DFT results

DFT (r2SCAN) predicts that the (001) facet of NbPSe [Immm, #71] (thickness t = 6.2 Å) has a γ_surf of 1.13 J m-2.
In experiments on Sn3N4 (γ, spinel, Fd-3m), the band gap is 1.6 eV (direct, approximate). PBE0 predicts that Sn3N4 [P31c] has a computed largest energy gap near the Fermi level of 2.236 eV and a computed gap between the highest occupied and lowest unoccupied levels of 2.236 eV.
rSCAN predicts that the (10-10) facet of wurtzite indium mononitride [P6₃mc, #186] (thickness t = 12.4 Å) (remark: doubtful: it includes the strain energy of another functional's geometry) has a γ_surf of 1.43 J m-2.
DFT (PBE) predicts that CaMgRb₂F₆ (calcium magnesium rubidium fluoride) [Fm-3m, #225] has a formation energy of -3.36 eV/atom.